Simulation summary

Crystal & Symmetry & System & Functional & Spin density integrated over the atom's Voronoi cell [electrons] \\
\hline
diamond cubic Si & Fd-3m & C on Si's site next to interstitial Cr, charge 0, spin 2, about Cs symmetry, nucleus: Cr with 1 C at 2.08 Å and 8 Si at 2.39 to 2.95 Å, part of the defect and with the most spin & r2SCAN on HSE06 geometries & 3.469 \\